We ran PBEsol on orthorhombic Pd1 Pt3 Zn4 in Pmm2, #25 (+2.25% (001) biaxial strain) and found that its near-Fermi-level density of states (DOS, window half-width ≈ 0.2 eV) is 0.228 states/eV per atom, its energy difference ΔE with respect to the unstrained lattice is 6.662 meV atom⁻¹ and its ⟨σ_∥⟩ (tension positive) is 3.110 GPa.